Calculated properties

* a-Si$_{3}$N$_{4}$ slab terminated by NH$_{2}$ (4.3 nm⁻²) and NH (4.3 nm⁻²), reaction [C6H4N3]* + Mo(CO)6 → [C6H4N3]Mo(CO)5* + CO at a full inhibitor layer of benzotriazole (bound by benzotriazole + NH2* → C6H4N3* + NH3; 3.4 per nm²), less one molecule per cell,, slab cell with a surface area of 1.16 nm²: r²SCAN+rVV10 (remark: an unconfirmed saddle; one patch of a glass that a learned potential made; the slab has a lower form) interatomic distance between the reacting molybdenum and nitrogen atoms at the transition state 3.46 angstrom, interatomic distance between the reacting molybdenum and carbon atoms at the transition state 3.42 angstrom